DFT results

1. Be3MgSeTe3 (space group #38): GAM effective mass of electrons 0.29 mₑ
2. GaLaN2 (space group #152), uniaxially strained by -1.2% along [0001]: DFT (PBEsol) effective mass of electrons 0.99 mₑ
3. CdLi2SiS2Se2 (space group #5): mBJ effective mass of electrons 0.30 mₑ
4. anticotunnite lithium oxide, uniaxially strained by +1.5% along [001]: r²SCAN-L (remark: doubtful: the differences between the cells may be largely numerical noise or rounding) effective mass of electrons 0.81 mₑ
5. MoWZn2N4 (space group #187): DFT (r2SCAN) effective mass of electrons 0.50 mₑ
6. sodium zinc fluoride (NaZnF3) (space group #161): vdW-DF3-opt2 effective mass of electrons 0.48 mₑ
7. In3NaP2Te2 (space group #115): WC (remark: doubtful: the gap is so narrow that the bands may be inverted) effective mass of electrons 0.09 mₑ
8. C3H8ClNO4 (space group P21/c), at 4 GPa: DFT-LDA effective mass of electrons 1.38 mₑ
9. Mg5Pb2S4Se3 (space group #160): MS1 effective mass of electrons 1.05 mₑ
10. C13H10N4O5 (space group #5): r²SCAN+D3(BJ) (remark: doubtful) effective mass of electrons 3.88 mₑ
11. Mg2CdZnTe4 (space group Cm), -1% uniaxial strain along [001]: DFT (r2SCAN) effective mass of electrons 0.17 mₑ
12. rubidium bromide (RbBr) (space group #160): SOGGA effective mass of electrons 0.38 mₑ